DFT results

DFT (PBEsol) run on CuKO3Sb (Imm2, no. 44) finished: density of states within about 0.2 eV of the Fermi level = 0.197 states/eV per atom
MACE-MPA-0 (machine-learned potential) run on Al2GaN3 (Cm, no. 8), +1% (001) biaxial strain, out-of-plane dimension fixed finished: energy relative to the unstrained cell = 2.823 meV/atom, mean in-plane stress, positive in tension = 4.003 GPa
DFT (PBEsol) run on GeMgO4Zn (Imma, no. 74), -2% strain applied along the [100] axis finished: lattice constant a = 5.756 Å, lattice constant b = 5.889 Å, lattice constant c = 8.664 Å, density = 5.118 g/cm³, mean distance to the nearest neighbour = 1.932 Å, shortest distance from O to its first shell of neighbours = 1.877 Å
r²SCAN+rVV10 run on B2NP (P-6m2), at 1.5 GPa finished: volume = 12.6 Å³ per atom